{"formula": "α-cristobalite SiO2(101) slab bearing 4.9 single silanols (≡Si-OH) per square nanometer of surface", "case": "band of the rock of CH2 bonded to C and Zn (mixed with the motion of the slab's own bonds; one mode per cell) at the reacting site after the step O-SiMe3* + ZnEt2 → O-ZnEt* + SiMe3Et (earlier: SiMe3(NMe2) binds at O-H and loses NMe2 as HNMe2), slab model with a cell area of 1.6 nm²", "xc": "r²SCAN+rVV10", "remark": "the product may have lower forms; less sure, as it couples to atoms that were held", "share of the assigned vibration in the band [%]": 46}